Simulation summary

compound, symmetry, system, theory, remark, result, experiment
In3Se, R-3m, -, LDA, doubtful: it includes the strain energy of another functional's geometry, formation energy -0.2 eV/atom, -
Ba3La4O9, "R3, rhombohedral", -, WC, -, calculated band gap 3.0 eV, -
MgSiO3 post-perovskite, Cmcm, "Ga substituting for Si, 1 in 6", r2SCAN, -, calculated widest gap near the Fermi level 5.389 eV; calculated gap between filled and empty levels 0.000 eV, "undoped MgSiO3 (enstatite, Pbca): band gap 8.8 eV (300 K, normal-incidence specular reflectance)"
YbCuSb2, "P4/nmm, tetragonal", "(101) face, 11.7 Å thick film", HISS, doubtful: it includes the strain energy of another functional's geometry, surface energy 0.6 J/m2, -